formula, space group, functional, energy of formation [eV per atom]
Mg₂O₆SnZr, "I4/m, no. 87", r2SCAN, -2.53
Mg4SnGeSi2N8, P1, LDA, -1.26